DFT results

At the CCSD(T)//ωB97X-D3(BJ) level, the gas-phase dissociative electron attachment e⁻ + CoOF2 → CoF2 + O⁻ (remark: not checked against measurements; some of this molecule's thresholds have a large triples correction) shows a thermochemical threshold Eth(0 K) of 0.65 eV.
According to B2GP-PLYP-D3(BJ)//ωB97X-D3(BJ), the gas-phase dissociative electron attachment e⁻ + HiPr-fmd → iPr-fmd⁻ + H (parent molecule: N,N'-diisopropylformamidine) (remark: not checked against measurements) has a thermochemical threshold Eth(0 K) of 2.05 eV.